Calculated properties

When CsRbTe3 (Cmc21) is calculated with HSE06, the computed minimum direct band gap is 1.416 eV.